First-principles data

compound & system & method & remark & result \\
\hline
fcc Ir(111) / Mo-terminated A15 Mo3Si(001) junction & listed from the bottom up, matched at 15:4 surface cells, strained by up to 1.1%, each crystal's close-packed rows turned from the last one's by 14° & RPBE & the same calculation in r2SCAN missed its lab check; an idealized interface & work of adhesion (between the lower Ir and the upper Mo3Si) 4.63 J/m² \\
P in place of one Cu atom 1.0 Å below the Al-terminated θ-CuAl2(001) surface & P relaxes off the site & RPBE on rescaled rev-vdW-DF2 geometries & the same calculation in rev-vdW-DF2 missed its lab check on pure metals & substitution energy (P taken from gaseous PH3 minus 3/2 H2, Cu returned to solid Cu) -0.20 eV; segregation energy (from the like site 3.5 Å deep, negative if this site is favored) -1.45 eV \\
reaction SiBr3Cl* → SiBr2Cl* + Br* on Si-terminated ZrSi2(021) (axes c < a < b) & - & harmonic transition-state theory on optB88-vdW//rev-vdW-DF2 & the same calculation in rev-vdW-DF2 missed its lab check on barriers & log10 of the forward rate constant in s⁻¹ (200 °C) 11.3; log10 of the forward rate constant in s⁻¹ (300 °C) 11.6; log10 of the forward rate constant in s⁻¹ (400 °C) 11.8; log10 of the backward rate constant in s⁻¹ (300 °C, per site at unit coverages) -4.1; log10 of the reaction probability per collision from the gas (300 °C) -0.7 \\
amorphous SiO$_{2}$ surface with a coverage of 4.1 OH/nm² & etch step (*O)2Si(OH)2 + H2O(g) + NH3(g) → (*O)Si(OH)3 + *OH + NH3(g) (H2O breaking the Si-O back bond, with NH3 as the proton's relay; once the site has reacted with 1 H2O), at the Si that starts bonded to O at 1.61, O at 1.63, O at 1.63 and O at 1.63 Å, whose 1.63 Å bond breaks, 1.45 nm² cell & transition-state theory on r2SCAN+rVV10 & this method missed its lab check on barriers; a higher saddle may lie on the way; one patch of a glass that a learned potential made; one site of one small amorphous model; the products lie above the transition state; the surface is metastable, as it has a lower form & log10 of the rate constant of crossing the barrier in s⁻¹ (from the adsorbed state, 25 °C) -6.0; log10 of the rate constant of crossing the barrier in s⁻¹ (from the adsorbed state, 250 °C) 1.8; log10 of the rate constant of crossing the barrier in s⁻¹ (from the adsorbed state, 600 °C) 5.9 \\